DFT results

Compound & Space group & Case & Method & Remark & ¹⁷O A$_{iso}$ [MHz] & ¹⁷O axial hyperfine parameter b with A∥ = a + 2b [MHz] \\
\hline
alpha-quartz silicon dioxide & P3$_2$21 & vanadium atom occupying a silicon lattice site, charge 0, spin 1/2, about C2 symmetry, nucleus: O with 2 Si at 1.61 Å, 3.59 Å from the atom with the most spin, mean of 2 alike & r2SCAN on HSE06 geometries & in a test radical the isotropic part was over 25% off the all-electron value & -1.11 & -0.29 \\